Simulation summary

* cubic boron nitride, Cr replacing B, charge -1, spin 2, about Cs symmetry, nucleus: B with 4 N at 1.50 to 1.59 Å, 2.59 Å from the atom with the most spin: HSE (remark: in a test radical the isotropic part was over 25% off the all-electron value) principal ¹¹B hyperfine coupling constant of smallest magnitude 1.06 MHz, intermediate-magnitude principal value of A(¹¹B) 1.07 MHz, largest-magnitude principal value of the ¹¹B hyperfine tensor 4.84 MHz, core-polarization correction to the ¹¹B Fermi-contact hyperfine coupling -0.16 MHz